Computed values

We ran r²SCAN on YSi on top of Si(110), with Li segregated at the interface and found that its specific interface energy γ_i is 0.66 J/m2.
We ran r²SCAN on Pd on top of AlN(0001) and found that its specific interface energy γ_i is 1.74 J/m2.
When C₄₉-TiSi₂ on top of GaAs(001) is calculated with r²SCAN, the specific interface energy γ_i is 0.45 J/m2.
We ran r²SCAN on La on GaSb(001) and found that its specific interface energy γ_i is -3.14 J/m2.